Simulation summary

## tantalum phosphide (TaP) (#109), free-standing (001) nanofilm (thickness 0.57 nm), 4-atomic-layer slab, asymmetric termination, ordered O adsorption on the Ta-terminated top side at a coverage of 9 × 10¹⁴ atoms/cm²
r²SCAN results
remark: not checked against measurements; for the clean film: magnetic here, unlike the bulk, perhaps spuriously
adsorption energy per O atom (against ½ O2, negative if bound, without zero-point energy): -4.79 eV

## WC (P-6m2), free-standing 1.28 nm thick (0001) film, 9 atomic layers, both faces W-terminated, with 6.8 O atoms/nm² adsorbed in an ordered layer on the top face
RPBE on rescaled r²SCAN geometries results
remark: not checked against measurements
adsorption energy per O atom (against ½ O2, negative if bound, without zero-point energy): -4.25 eV